{"compound": "SiN2", "space_group": "Pa-3", "system": "+1.2% biaxial strain in the (001) plane", "method": "GFN1-xTB (tight binding)", "strain-induced change in total energy [meV per atom]": 4.951, "mean in-plane stress (negative in compression) [GPa]": 8.343}
{"compound": "MgN2V", "space_group": "R-3m, No. 166", "system": "treated as non-magnetic", "method": "HSE06", "density of states within about 0.4 eV of the Fermi energy [states/eV per atom]": 0.395}
{"compound": "FeHf3", "space_group": "Cmcm, No. 63", "system": "biaxial ε∥ = +3%, (001) plane", "method": "GGA-PBEsol", "density of states within about 0.2 eV of the Fermi energy [states/eV per atom]": 1.198, "strain-induced change in total energy [meV per atom]": 16.36, "mean in-plane stress (negative in compression) [GPa]": 4.246}
{"compound": "C10H6B2F4N4", "space_group": "C2/m", "system": "at 2 GPa", "method": "r²SCAN+rVV10", "computed band gap Eg [eV]": 3.86}
{"compound": "C4H4TlI3N2", "space_group": "P-1, No. 2", "system": "+1.5% strain applied along the [010] axis", "method": "PBE0+SOC", "computed band gap Eg [eV]": 3.41}
{"compound": "KSnAs", "space_group": "P63mc", "method": "LDA", "electron effective mass m* [mₑ]": 0.09}
{"compound": "Mg2O3V", "space_group": "C2/m, No. 12", "method": "AM05", "remark": "doubtful: it includes the strain energy of another functional's geometry", "formation energy per atom [eV per atom]": -2.44}
{"compound": "Mg3BN3", "space_group": "P4/mmm", "method": "rSCAN", "remark": "doubtful", "hole eff. mass (directional harmonic avg.) [mₑ]": 1.042}